When interstitial H near the interface of nitrided SiO2 on 4H-SiC(11-20) (3.7 Å into 4H-SiC from interface 1, configuration with 1 C + 1 Si neighbours in the +1 state and 3 Si neighbours in the -1 state) is calculated with HSE06 (remark: one site in one model; a metastable level; this method missed its lab check), the Et − Ev (+1/0), 4H-SiC is 2.49 eV, the EC − E(+1/0) for 4H-SiC is 0.65 eV, the Et − Ev (+1/0), a-SiO2 is 5.02 eV, the EC − Et (+1/0, a-SiO2) is 2.45 eV, the Et − Ev (0/-1), 4H-SiC is 1.26 eV and the EC − E(0/-1) for 4H-SiC is 1.88 eV.